Calculated properties

Ca2LaAlN in P4/mmm, on the lattice of Ca2LaInN by DFT-HSE06 → density of states within about 0.2 eV of the Fermi energy 0.584 states/eV per atom
Ca2AuNi2 in Immm, on the lattice of Ca2RhNi2 by r²SCAN+rVV10 → density of states within about 0.2 eV of the Fermi energy 0.526 states/eV per atom